formula & case & theory & remark & result \\
\hline
the reaction CuI* + Si* → Cu* + SiI* on Cu(111) & - & r²SCAN+rVV10//rev-vdW-DF2 & this method puts whole depositions too far uphill & reaction energy (each species adsorbed separately) 0.48 eV \\
elementary step SiH4* → SiH3* + H* on NiSi(111) (Ni/Si termination, Si precoverage 2.6 nm⁻²) & periodic surface cell of 1.16 square nanometres & RPBE//rev-vdW-DF2 & not checked against measurements & reaction energy (each species adsorbed separately) -0.72 eV \\
clean (0001) surface of ruthenium & reaction Hf(MeCp)2Me(OMe) → C14H19HfO* + H* (by C-H scission; Hf(MeCp)2Me(OMe) = methoxo(methyl)bis(methylcyclopentadienyl)hafnium) at a full inhibitor layer of butanal (bound by butanal → C4H7O* + ½ H2; 3.8 per nm²), 1.57 nm² periodic slab model & r²SCAN+rVV10 & not checked against measurements; a product has no bond to the surface, and might desorb; the inhibitors move aside, over an unknown barrier & reaction energy (from the separated reactants to the adsorbed products) 0.50 eV \\
amorphous Ta2O5 with 4.7 OH/nm² & reaction C5H7O2* + H* → Hacac at a full inhibitor layer of acetylacetone (enol) (bound by Hacac + OH* → C5H7O2* + H2O; 3.1 per nm²), 1.27 nm² periodic slab model & optB88-vdW//r²SCAN+rVV10 & r2SCAN+rVV10 missed its lab check on layers' densities and losses; one patch of a glass that a learned potential made; other bonds change too; the slab has a lower form & reaction energy (to the separated products) 1.24 eV \\